Calculated properties

Crystal, Symmetry, System, Functional, Remark, Result
ordered Mg0.25Zn0.75Te, #121, hole transport, r²SCAN+SOC, -, highest power factor over relaxation time (300 K) 6.2 ×10¹⁰ W/(m K² s); highest power factor over relaxation time (600 K) 18 ×10¹⁰ W/(m K² s); highest power factor over relaxation time (900 K) 34 ×10¹⁰ W/(m K² s)
ZnCaSrN2, #107, conduction electrons, HSE06+SOC, -, highest power factor over relaxation time (300 K) 20 ×10¹⁰ W/(m K² s); highest power factor over relaxation time (600 K) 53 ×10¹⁰ W/(m K² s); highest power factor over relaxation time (900 K) 84 ×10¹⁰ W/(m K² s)
SnCa3H2, #63, conduction electrons, r²SCAN+SOC, "The undoped crystal's own electrons and holes change the coefficient by 10 μV/K or more up to 10¹⁸ per cm³ at 600 K and up to 10¹⁹ at 900 K, and the second set's often at heavier doping and lower temperature too. Those values hang on the gap, and on giving electrons and holes the same relaxation time. r2SCAN usually makes a gap too narrow. HSE06 gives these bands a gap of 0.51 eV", highest power factor over relaxation time (300 K) 3.2 ×10¹⁰ W/(m K² s); highest power factor over relaxation time (600 K) 8.5 ×10¹⁰ W/(m K² s); highest power factor over relaxation time (900 K) 14 ×10¹⁰ W/(m K² s)
AsS2, #4, conduction electrons, r²SCAN+SOC, -, highest power factor over relaxation time (300 K) 6.7 ×10¹⁰ W/(m K² s); highest power factor over relaxation time (600 K) 19 ×10¹⁰ W/(m K² s); highest power factor over relaxation time (900 K) 29 ×10¹⁰ W/(m K² s)
C12H10Cl2HgN2O4, #2, conduction electrons, r²SCAN+SOC, "The electrons are so heavy that they may hop rather than move in bands, which the calculation assumes", highest power factor over relaxation time (300 K) 3.9 ×10¹⁰ W/(m K² s); highest power factor over relaxation time (600 K) 7.5 ×10¹⁰ W/(m K² s); highest power factor over relaxation time (900 K) 8.9 ×10¹⁰ W/(m K² s)
SrV2O6, Pnma, electrons, r²SCAN+SOC, "The electrons are so heavy that they may hop rather than move in bands, which the calculation assumes", highest power factor over relaxation time (300 K) 15 ×10¹⁰ W/(m K² s); highest power factor over relaxation time (600 K) 24 ×10¹⁰ W/(m K² s); highest power factor over relaxation time (900 K) 26 ×10¹⁰ W/(m K² s)
SrSbF5, #57, conduction electrons, HSE06+SOC, -, highest power factor over relaxation time (300 K) 9.1 ×10¹⁰ W/(m K² s); highest power factor over relaxation time (600 K) 24 ×10¹⁰ W/(m K² s); highest power factor over relaxation time (900 K) 34 ×10¹⁰ W/(m K² s)
ordered SiSe0.5S1.5, #8, conduction electrons, r²SCAN+SOC, -, highest power factor over relaxation time (300 K) 7.0 ×10¹⁰ W/(m K² s); highest power factor over relaxation time (600 K) 18 ×10¹⁰ W/(m K² s); highest power factor over relaxation time (900 K) 30 ×10¹⁰ W/(m K² s)
YMgScS4, Imma, electrons, HSE06+SOC, -, "highest power factor over relaxation time (with a coefficient of at least 100 microvolt per K, 300 K) 2.7 ×10¹⁰ W/(m K² s); highest power factor over relaxation time (with a coefficient of at least 100 microvolt per K, 600 K) 11 ×10¹⁰ W/(m K² s)"
Ti2Sr3O5F4, #139, hole transport, HSE06+SOC, -, highest power factor over relaxation time (300 K) 9.1 ×10¹⁰ W/(m K² s); highest power factor over relaxation time (600 K) 20 ×10¹⁰ W/(m K² s); highest power factor over relaxation time (900 K) 29 ×10¹⁰ W/(m K² s)
ordered AgCd0.5Zn1.5GaS4, #1, hole transport, r²SCAN+SOC, -, "highest power factor over relaxation time (with a coefficient of at least 100 microvolt per K, 300 K) 9.5 ×10¹⁰ W/(m K² s)"
AlCdCl4, #2, conduction electrons, r²SCAN+SOC, -, highest power factor over relaxation time (300 K) 3.6 ×10¹⁰ W/(m K² s); highest power factor over relaxation time (600 K) 8.2 ×10¹⁰ W/(m K² s); highest power factor over relaxation time (900 K) 11 ×10¹⁰ W/(m K² s)